clean Cu(110) surface, surface Cu atom (bonded to 7 Cu, and to N of the adsorbate; 0.1 Å above the adsorbate-free surface's top heavy atom; one of 2 alike) beside the adsorbed product of the step SiMe3(NMe2) → SiMe3* + NMe2*, adsorbed at a surface density of 0.93 × 10¹⁴ per cm²
functional: r2SCAN ΔSCF on r2SCAN+rVV10 geometries
remark: its lab check passed, but had no case like this; the product may have lower forms
core-level Cu 2p3/2 binding energy (from the Fermi level, calibrated to one measured line): 932.31 eV
core-level Cu 2p3/2 binding-energy shift (relative to the substrate's own line): -0.49 eV
initial-state part of the Cu 2p3/2 shift (relative to the substrate's own line): -0.48 eV
final-state (screening) part of the Cu 2p3/2 shift (relative to the substrate's own line): -0.01 eV